Simulation summary

At the DFT (r2SCAN) level, trigonal Lu<sub>2</sub>Pt<sub>3</sub>PdGa<sub>2</sub> (#156) shows an electronic DOS in a window of about ±0.2 eV centered on the Fermi energy of 0.515 states/eV per atom. According to mBEEF, tetragonal Mo<sub>2</sub>Au (#139) (P = 15 GPa) has an electronic DOS in a window of about ±0.2 eV centered on the Fermi energy of 0.621 states/eV per atom and a mean Fermi speed of 6.138 10⁵ m/s.